With r2SCAN, we obtain for a Ga atom (bonded to 4 O; 3.54 Å from the defect) at interstitial H (charge -1; as H on metal; nearest metals Zn at 1.6 Å, Zn at 2.2 Å, Zn at 2.4 Å, Zn at 2.8 Å and Ga at 2.8 Å) in amorphous ternary oxide containing gallium and zinc in a mole ratio of 1 to 1 (remark: such values missed their lab check; a learned potential made the glass; usually not the lowest form at this charge; includes a lasting rearrangement of the glass) a ⁷¹Ga C_Q of 25.4 MHz and an asymmetry η_Q of the quadrupole coupling tensor of 0.46. With PBEsol on r2SCAN geometries, we obtain for an Y substitutional on Al in Al2Cu (space group I4/mcm) (chemical-potential range limited by precipitation of the pure elements or by vacancies forming spontaneously, without other compounds as competing phases) (remark: not checked against measurements) an Y impurity formation energy in the Cu-rich limit, referenced to bulk Y of -0.79 eV and an Y impurity formation energy in the Al-rich limit, referenced to bulk Y of -0.53 eV. With r2SCAN, we obtain for Y migration by the vacancy mechanism in WSi2 (space group I4/mmm) (on W's site, paired with a vacancy of W) a Bader charge of Y in the lowest-energy configuration of 1.32 e, a magnetic moment of Y in the lowest-energy state of 0 μB, a relaxation volume in the lowest-energy state of 10.4 Å³, a minimum Y-Si distance in the ground state of 2.69 Å and a minimum Y-W distance in the ground state of 3.17 Å. Calculations on Se on the Zn site in zinc-blende ZnSe (space group F-43m) (M_tot = 1 μ_B at q = +1, M_tot = 0 μ_B at q = 0) with DD-r2SCAN (remark: such values missed their lab check) yield a Franck–Condon energy E_FC in final charge state +1, from the ground-state geometry of initial charge state 0 of 0.37 eV, a Huang–Rhys factor S for relaxation in charge state +1 from the geometry of charge state 0 of 24, a 1D effective phonon energy ħΩ, charge +1, +1/0 CCD of 14 meV, a Franck–Condon energy E_FC in final charge state 0, from the ground-state geometry of initial charge state +1 of 0.56 eV, a Huang–Rhys factor S for relaxation in charge state 0 from the geometry of charge state +1 of 35 and a 1D effective phonon energy ħΩ, charge 0, +1/0 CCD of 15 meV. Calculations on a missing O atom in α-quartz GeO2 (spin state with total moment 1 μB for defect charge +1 and 0 μB for defect charge 0, metastable form of the defect at charge +1) with HSE06 (remark: one charge is never the lowest (negative U)) yield a total mass-weighted distortion ΔQ (+1/0) of 4.39 amu^½ Å and a maximum displacement of any atom between the q = +1 and q = 0 geometries of 0.32 Å. Calculations on the vapor-phase ligand metathesis of WH3(O)F with AlH3 giving WH4(O) and AlH2F with CCSD(T)//ωB97X-D3(BJ) (remark: not checked against measurements) yield an enthalpy change of the reaction at 298 K of 5.8 kJ/mol. Calculations on an O atom (bonded to 2 O) of intact adsorbed O3 on clean Cu(100) (coverage = 0.99/nm2) with r2SCAN on r2SCAN+rVV10 geometries (remark: at best metastable, as a reacted form is lower) yield a Bader charge on O in the ground state of -0.04 e, a Bader atomic charge q(O) in the core-hole final state, hole charge counted of -0.05 e and a core-hole-induced increase in the adsorbate's Bader electron count (overestimates CT) of 0.82. Calculations on an As substitutional on Ga in beta-Ga2O3 (space group C2/m) (at the Ga site with 4 O neighbors (average distance 1.84 Å), spin moment 0 μB in the +2 charge state and 1 μB in the +1 charge state) with DD-r2SCAN (remark: one charge is never the lowest (negative U); the host also self-traps holes; such values missed their lab check) yield a PL band width W(0 K) for hole capture by the +1 state of 0.71 eV.